Calculated properties

| Compound | Space group | System | Functional | Remark | Formation energy [eV per atom] | expt. |
|---|---|---|---|---|---|---|
| VNbO2Se2 | Cmmm, No. 65 | - | PBEsol | - | -1.50 | - |
| TaV2CN2 | Amm2, No. 38 | - | MACE-MPA-0 (machine-learned potential) | - | -0.71 | - |
| Nb3VC2N2 | P3m1, No. 156 | - | r²SCAN | doubtful: it includes the strain energy of another functional's geometry | -0.79 | - |
| L12-ordered Fe3Au | - | - | PBE | - | 0.15 | - |
| KAs2 | Fd-3m, No. 227 | - | r²SCAN | doubtful | -0.19 | KAs2 (phase not stated): formation enthalpy = -127.2 kJ/mol (298 K) |
| HgGaSn2O6 | R3 | - | SevenNet-0 (machine-learned potential) | - | -1.32 | - |
| Pb2HfSnO6 | P4/mmm | - | PBEsol | - | -1.99 | - |
| GeSc2SeTe3 | R3m, No. 160 | - | rVV10 | doubtful: it includes the strain energy of another functional's geometry | -0.37 | - |
| Pt2BeGa | Fm-3m, No. 225 | - | SevenNet-0 (machine-learned potential) | - | -0.60 | - |
| Zr2Ga3Al3 | P-4m2, No. 115 | - | PET-OMAD-S (machine-learned potential) | - | -0.50 | - |
| Ga4P3As | Amm2, No. 38 | - | PBE | - | -0.39 | - |
| Sr3VIr2O9 | P63/mmc, No. 194 | - | PBE+U | - | -2.30 | - |
| chromium(II) bromide (CrBr2) | P42/mnm, No. 136 | - | r²SCAN | doubtful: it includes the strain energy of another functional's geometry | -1.10 | CrBr2 (monoclinic, C2/m): formation enthalpy = -302.1 kJ/mol (298 K) |
| Hg5Sn | R32, No. 155 | - | r2SCAN+SOC | doubtful: it includes the strain energy of another functional's geometry | 0.09 | - |
| KLaTi2O6 | P4/mmm, No. 123 | relaxed from orthorhombic Amm2 | MS2 | doubtful: it includes the strain energy of another functional's geometry | -3.15 | - |
| PtCu5 | P4/mmm, No. 123 | - | MACE-MPA-0 (machine-learned potential) | doubtful: it relaxed to a cell whose proportions differ from the given one's by over 8% | -0.05 | - |
| HfTa2CN2 | P-3m1, No. 164 | - | MACE-MPA-0 (machine-learned potential) | - | -1.20 | - |
| K2TaNbO6 | Fm-3m, No. 225 | - | PBE | doubtful: it includes the strain energy of another functional's geometry | -2.58 | - |
| In4TeSeS2 | P3m1 | - | rVV10 | doubtful: it includes the strain energy of another functional's geometry | -0.47 | - |
| NbCrGe | P3m1, No. 156 | - | LDA | - | 0.23 | - |
| SnSiO4 | Pmma | - | PBEsol | - | -1.80 | - |
| Ti2Ru2CN | I-4m2, No. 119 | - | PET-OMat-S (machine-learned potential) | - | -0.38 | - |
| CsNaNiF6 | F-43m | - | PBEsol | - | -2.14 | - |
| Ni4SiGe3 | Pm, No. 6 | - | r²SCAN | doubtful: it includes the strain energy of another functional's geometry | -0.31 | - |